Computed values

Within DFT-HSE06, barium at the hafnium position (Ba_Hf) in m-HfO₂ (charge -1, spin 1/2, about C1 symmetry, nucleus: Hf with 7 O at 2.00 to 2.75 Å, 2.75 Å from the atom with the most spin) (remark: this charge is never the stable one; the isotropic part lacks core polarization) is found to have a ¹⁷⁷Hf principal hyperfine coupling constant (smallest in magnitude) of -14.7 MHz, an intermediate-magnitude principal value of the ¹⁷⁷Hf hyperfine tensor of -15.5 MHz and a ¹⁷⁷Hf HFC principal value Aii (greatest in magnitude) of -15.8 MHz.